With r2SCAN, we obtain for interstitial O in a stack of amorphous HfO2 and amorphous SiO2 between TiN(001) electrodes with 1.7 more O per nm² (10.9 Å from the electrode's outer plane at interface 2 (with the amorphous SiO2) and 0.1 Å from the boundary between the oxides, in the amorphous HfO2, 8.6×10¹³ per cm²) (remark: one site in one model; the defect moves or rebonds away from this site) a defect charge q for the Fermi level at that of the electrode of -2 e, a defect-to-electrode electron transfer (Bader charge analysis) of -0.94, a net atomic charge of O from Bader analysis of -1.52 e and a shortest bond distance from the O atom, to a neighboring Si of 1.660 Å.

With HSE06, we obtain for Cl on O's site in a stack of monoclinic HfO₂(010) between TiN(001) electrodes with 3.7 more O per nm² (in m-HfO₂, 10.2 Å from the outermost atomic plane of the electrode at interface 1, coordinated by 3 Hf, 9.4×10¹³ cm⁻²) (remark: one site in one model; the charge is unsure) a defect charge q for the Fermi level at that of the electrode of 1 e.